First-principles data

Calculations on a Zr atom (bonded to 5 O at 2.03 to 2.14 Å; 2.1 Å from the defect's centre; 0.9 Å into the amorphous ZrO2 from the interface) at an O vacancy (charge 0; 1.9 Å into the amorphous ZrO2 from the interface) in a stack of a-ZrO$_{2}$ on a-Al$_{2}$O$_{3}$ with r²SCAN ΔSCF on HSE06 geometries (remark: atoms' shifts narrowly missed their lab check; one small model of the interface) yield a Zr 3d core-level shift with respect to the mean binding energy in the interior of a-ZrO$_{2}$ without the defect of -1.03 eV.

Calculations on the La$_{\mathrm{Zr}}$-C$_{\mathrm{O}}$ complex in ordered Hf$_{0.5}$Zr$_{0.5}$O$_{2}$ [Pc] (polar orthorhombic phase, Hf and Zr in alternate (001) planes, charge -1, on the O site with 2 Hf at 2.13 to 2.25 Å and 2 Zr at 2.13 to 2.26 Å, atom: Zr with 6 O at 2.04 to 2.30 Å and 1 C at 2.13 Å, 2.1 Å from the defect) with HSE06 ΔSCF on r²SCAN geometries (remark: such values missed their lab check, which had only other elements) yield a Zr 3d BE shift vs. pristine crystal of -1.29 eV.

With HSE06 ΔSCF on r²SCAN geometries, we obtain for the Cu$_{\mathrm{i}}$-Zr$_{\mathrm{Hf}}$ complex in baddeleyite-type HfO$_{2}$ (charge -1, atom: Zr with 7 O at 2.12 to 2.30 Å and 1 Cu at 2.58 Å, part of the defect) (remark: such values missed their lab check, which had only other elements) a Zr 3d core-level shift with respect to Zr_Hf in the 0 charge state of -1.77 eV.

With r²SCAN ΔSCF on HSE06 geometries, we obtain for a Zr atom (bonded to 6 O at 1.99 to 2.26 Å; 2.1 Å from the defect's centre; 4.1 Å into the orthorhombic Hf0.5Zr0.5O2 from the interface) at an O vacancy (charge 0; 5.9 Å into the orthorhombic Hf0.5Zr0.5O2 from the interface) in a stack of o-Hf$_{0.5}$Zr$_{0.5}$O$_{2}$(100) on a-SiO$_{2}$ (remark: atoms' shifts narrowly missed their lab check; one small model of the interface; the alloy is an ordered stand-in) a zirconium 3d binding-energy shift relative to the mean line inside defect-free orthorhombic Hf$_{0.5}$Zr$_{0.5}$O$_{2}$ of -0.83 eV.